First-principles data

| crystal | system | method | remark | result |
|---|---|---|---|---|
| formation of Ta(CH3O)(NH)* and CH3OH* from Ta(CH3O)2(NH)* and H* on the nitrogen-terminated (10-11) facet of ε-TaN | - | harmonic transition-state theory on optB88-vdW//rev-vdW-DF2 | the same calculation in rev-vdW-DF2 missed its lab check on barriers; the saddle is only one stage's, and another may be higher; DFT didn't follow the whole path | log10(k_f/s⁻¹) at 200 °C, per site at unit coverages -18.9; log10(k_f/s⁻¹) at 300 °C, per site at unit coverages -13.1; log10(k_f/s⁻¹) at 400 °C, per site at unit coverages -9.1; log10 of the reverse rate coefficient in s⁻¹ per surface site at 300 °C, for unit coverages of the reacting species 4.1 |
| aqueous reaction H4F2O3Si3 (SMILES F[Si]1(F)O[SiH2]O[SiH2]O1) + H2O → SiF2(OH)(OSiH2OSiH2OH) | 1 mol dm⁻³ in pure water, undissociated forms, no explicit solvent | r²SCAN-D4/SMD//B3LYP-D4 | checked against only a few measurements | reaction Gibbs energy Δ_rG at 25 °C -1.8 kJ/mol |
| an adlayer of CH3 on Si/Ti-terminated C54-TiSi2(131) (axes a < b < c) | 1.11 nm² cell | RPBE//rev-vdW-DF2 | not checked against measurements; the surface itself rearranges; at best metastable in rev-vdW-DF2; a forced packing, past saturation | integral adsorption energy per adsorbate at 12.7 nm⁻² (negative if bound) -0.74 eV |
| [In(H2O)6]^3+ + C5H5N <=> [In(C5H5N)(H2O)5]^3+ + H2O (aqueous) | ligand, in any protonation state: pyridine | r²SCAN-D4/SMD//B3LYP-D4 with 12 explicit outer waters | the same calculation in ωB97M-V/SMD missed its lab check; the method's mean absolute error on like measurements is 1.9 log units | log K for binding at 25 °C 6.0 |